Computed values

NF3 on F-terminated monoclinic ZrO2(-111), 18.0 F per nm², molecular adsorbate, areal density 0.75 nm⁻² by HSE06-D3//r²SCAN+rVV10 (remark: not checked against measurements; the surface is metastable, as it has a lower form) → E_ads (negative for stable adsorption) -0.23 eV
atomic N adsorbed on bare CoSi2(111), ending in a Si-Co-Si trilayer, surface coverage 0.91 /nm² by rev-vdW-DF2 (remark: not checked against measurements; a bond of the surface opens) → E_ads (negative for stable adsorption) -5.56 eV, adsorption energy relative to ½ N2 -0.40 eV
SiMe3(OH) adsorbed on Si(111), with one H on each top Si atom, molecular adsorbate, areal density 0.87 nm⁻² by RPBE-D3//r²SCAN+rVV10 (remark: not checked against measurements) → E_ads (negative for stable adsorption) -0.30 eV
Cr(CO)6 adsorbed on hydroxylated α-cristobalite SiO2(101) with 4.9 single Si–OH groups per nm², molecular adsorbate, areal density 0.61 nm⁻² by ωB97M-V//r²SCAN+rVV10 (remark: the same calculation in r2SCAN+rVV10 missed its lab check) → E_ads (negative for stable adsorption) -0.56 eV
CH3CHCH2* on Al-terminated RuAl(100) by RPBE//rev-vdW-DF2 (remark: the same calculation in rev-vdW-DF2 missed its lab check) → adsorption energy (negative values indicate binding) -0.24 eV, E_f (vs. CH4(g), H2(g)) 2.79 eV
CH3CH2OH adsorbed on the (0001) face of ruthenium with an existing adlayer of 1.9 EtCp/nm², 1.59 nm² surface supercell by r²SCAN+rVV10//rev-vdW-DF2 (remark: the same calculation in rev-vdW-DF2 missed its lab check on clean surfaces) → adsorption energy (negative values indicate binding) -0.84 eV
imidazole adsorbed on TiN(111), with a full layer of O in the places of the next N, and H on one O in three, molecular adsorbate, areal density 1.08 nm⁻² by rev-vdW-DF2 (remark: not checked against measurements; an idealized termination) → E_ads (negative for stable adsorption) -0.76 eV
NO adsorbed on the amorphous Al2O3 surface carrying 7.2 OH per square nanometre, molecular adsorbate, areal density 0.90 nm⁻² by HSE06-D3//r²SCAN+rVV10 (remark: not checked against measurements; one small patch, and a learned potential made the glass; the surface is metastable, as it has a lower form) → E_ads (negative for stable adsorption) -0.30 eV
MoOI2 adsorbed on Mo(321) by optB88-vdW//rev-vdW-DF2 (remark: the same calculation in rev-vdW-DF2 missed its lab check; a bond is so stretched that an adsorbate may be little more than its pieces; some starts fell apart, so it may be short-lived) → adsorption energy (negative values indicate binding) -7.25 eV, E_f (vs. Mo(s), HI(g), H2O(g), H2(g)) -6.59 eV
WF6 adsorbed on hydroxylated monoclinic HfO2(-111), with 2.3 terminal OH and 2.3 bridging OH per nm², coverage 0.76 per nm², intact by rev-vdW-DF2//r²SCAN+rVV10 (remark: not checked against measurements) → E_ads (negative for stable adsorption) -1.97 eV
SiMe3(NMe2) adsorbed on fluorinated bixbyite Y2O3(111), with 3.1 bridging F per nm², molecular adsorbate, areal density 0.52 nm⁻² by HSE06-D3//r²SCAN+rVV10 (remark: not checked against measurements) → E_ads (negative for stable adsorption) -1.40 eV
clean NiSi(010) with adsorbed BH3, face indexed in Pnma with b the shortest axis, molecular adsorbate, areal density 0.89 nm⁻² by RPBE (remark: not checked against measurements; the thin slab distorts; counts from the monomer, though the vapour can be largely dimers; the surface is metastable, as it has a lower form) → E_ads (negative for stable adsorption) -1.39 eV